Simulation summary

TiLiP2O7 in P21, #4; r2SCAN+U; Ti 3d orbital occupancy per atom: 2.0; occupied Ti 3d band center relative to the valence band maximum: -3.23 eV; P 3p orbital occupancy per atom: 1.0; occupied P 3p band center relative to the valence band maximum: -7.42 eV; O 2p orbital occupancy per atom: 4.9; occupied O 2p band center relative to the valence band maximum: -5.20 eV
Y2OTe2 in Ibam, #72; hybrid DFT (HSE06); theoretical VBM–CBM gap: 0.5 eV